Computed values

Task: estimate the LDA (VWN) result for Fe3Ni2 (space group Fmmm) (+1% biaxial strain in the (001) plane, other dimensions held).
Answer: D(E) averaged from about 0.2 eV below to about 0.2 eV above E_F 1.137 states/eV per atom, degree of spin polarisation around E_F -9.40 % and maximum atom-resolved spin moment 2.366 μB
Experimentally, unstrained Fe0.6Ni0.4 (alloy, Fm-3m) has an ordered moment of 2.44 μB (polycrystal, for Fe, 298 K, disordered, neutron scattering).